Simulation summary

Task: estimate the r2SCAN on HSE06 geometries result for a complex of B-site C and a B vacancy in cubic BN (charge +1, spin 3/2, about Cs symmetry, nucleus: B with 4 N at 1.53 to 1.58 Å, 1.53 Å from the atom with the most spin, mean of 4 alike).
Answer: nuclear quadrupole coupling constant of ¹¹B 0.30 MHz and atomic spin population (Voronoi partitioning) -0.007 electrons